DFT results

Compound & Case & Method & Remark & QCC C_Q for Zn-67 [MHz] \\
\hline
low-density amorphous InGaZnO$_{4}$ (5.53 g/cm³) & Zn atom (bonded to 5 O at 1.90 to 2.36 Å), defect-free, quenched sample 5 & r2SCAN with semicore states & such values missed their lab check; a learned potential made the glass & 19.1 \\